- PdSeS in Pca21, (100)-oriented surface, 11.5 Å thick layer: DFT-HSE06 conduction band minimum below the vacuum level 4.58 eV